First-principles data

r²SCAN gives Hf4Sc3N8 (C2/m, monoclinic) a formation energy from the elements of -1.96 eV/atom.